monoclinic Ca2Ti2Ni3Si3 (calcium titanium nickel silicide) (Pm, No. 6)
functional: PBE
E_form: -0.7 eV/atom

orthorhombic KLi2TaO4 (potassium lithium tantalum oxide) (Ama2, No. 40)
functional: r2SCAN
electronic part of the relative permittivity at the r²SCAN level: 2.76